Simulation summary

CuAlSSe [Cc] by DFT-HSE06 → calculated band gap 2.67 eV
Sc6HfZr [Pmm2] by r2SCAN+rVV10 → calculated band gap 0.00 eV
Zn₆SSe₅ [Pmm2], indium substituting for zinc (InZn) (site 3 of 4), substituted fraction x = 1/24 by DFT-r2SCAN → lattice constant a 3.990 Å, lattice constant b 12.03 Å, lattice constant c 5.647 Å, mean distance from the doped site to its 4 nearest neighbours 2.691 Å, change in volume per atom 1.882 %
Cu₂CrS₄ [P4̄2m], sheet, 3 monolayers by HISS → ionization energy 6.26 eV
CoNiCu [P4mm] by DFT-PBEsol → transverse speed of sound in a polycrystal 3.090 km/s, elastic Debye temperature 466.9 K
HfTa2Mn3 [P4/mmm] by DFT-r2SCAN → volume 14.6 Å³ per atom
SrLa₂AlO [P2/m], nitrogen substituting for oxygen (NO), substituted fraction x = 1/6 by DFT-PBEsol → density of states within about 0.4 eV of the Fermi level 0.563 states/eV per atom
ordered GaTe₀.₅S₀.₅, sheet by DFT-r2SCAN → ionization energy 5.74 eV
La2ReO5 [I4/m], (100) surface, 8.9 Å film by optPBE-vdW (remark: doubtful: it includes the strain energy of another functional's geometry) → surface energy 1.34 J/m²
Au₁₂Ag₃Al [P4/mmm] by DFT-r2SCAN → lattice constant a 4.136 Å, lattice constant c 16.15 Å
SrY2Al9 [R-3m], neutral Sr vacancy, 48-atom cell by HSEsol → density of states within about 0.4 eV of the Fermi level 0.364 states/eV per atom
HfFe₄Ge₆ [I4̄2m] by HISS → electron effective mass 0.97 electron masses
Na2SrO2 [P-3m1], (11-20) surface, 7.5 Å film by r2SCAN+D3(BJ)-ATM → surface energy 1.06 J/m²
avogadrite (potassium tetrafluoroborate) [Pnma], (010) surface plane, 8.2 Å thick by DFT-HSE06 → surface energy 0.18 J/m²
ordered SrSi₀.₂₅Ge₀.₇₅ [Pmm2] by DFT-r2SCAN → lattice constant a 4.157 Å, lattice constant b 4.833 Å, lattice constant c 11.35 Å
Cu2SiSSe2 [Cmc21] by MACE-MPA-0 (machine-learned potential) (remark: without LO-TO splitting) → highest zone-center phonon 402 cm⁻¹
(100) SrRhSn surface [P4/nmm], 9.0 Å thick by PBEsol+DMFT → calculated band gap 0.00 eV
Nb₂Fe [I4/mmm] by vdW-DF-C09 (remark: doubtful: it includes the strain energy of another functional's geometry) → formation energy 0.02 eV per atom
C3NH5Br, sheet by DFT-r2SCAN → ionization energy 7.01 eV
MoNi5 [P-62m], W substituting for Mo, 1 in 6 by r2SCAN+SOC (remark: doubtful: it includes the strain energy of another functional's geometry) → substitution energy -0.07 eV
FeCo4 [P-3m1], (10-10) surface, 8.5 Å film by DFT-PBEsol → calculated band gap 0.00 eV
NbSe₂ (niobium diselenide) [P6₃/mmc], lithium substituting for niobium (LiNb) (site 1 of 2), substituted fraction x = 1/12 by HISS → density of states within about 0.4 eV of the Fermi level 0.501 states/eV per atom
PdAgTl₂Cl₆ [Fm3̄m] by optB88-vdW → density of states within about 0.4 eV of the Fermi level 0.250 states/eV per atom
Ti₃IrCo₂ [P4/mmm], neutral carbon interstitial (Cᵢ), 24-site supercell by DFT-HSE06 (remark: doubtful) → net spin moment of the cell 9.308 μB
Mo₄Co₃Ir [Pmm2] by SevenNet-0 (machine-learned potential) → volume 13.5 Å³ per atom
Co3Ag2 [P3m1] by PET-OMat-S (machine-learned potential) → formation energy 0.25 eV per atom
(001) YbAuIn₂ surface [Cmcm], 7.5 Å thick by MS-PBEl (remark: doubtful) → density of states within about 0.2 eV of the Fermi level 0.529 states/eV per atom
Ti₅Co₃ [P6₃/mcm] by DFT-r2SCAN → lattice constant a 7.221 Å, lattice constant c 4.967 Å
FePt₂Au [R3̄m] by HSE12s → calculated band gap 0.00 eV
Li₂NiO₂, (0001) film, about 10 Å thick, with sodium in place of the outermost lithium by PBEsol+DMFT → largest lasting moment of a d shell in the paramagnet 1.861 μB, largest instantaneous moment of a d shell 1.897 μB
GeSbF₅ [P1], bismuth substituting for antimony (BiSb) (site 1 of 2), substituted fraction x = 1/4 by DD-RSH-CAM → calculated widest gap near the Fermi level 7.199 eV, calculated gap between filled and empty levels 7.199 eV
MgCd₄Zn₂Te₇ [Imm2], neutral tellurium self-interstitial (Teᵢ), vs. pure elements, 28 atoms/cell by r2SCAN+D3(BJ) (remark: doubtful: it includes the strain energy of another functional's geometry) → formation energy 1.66 eV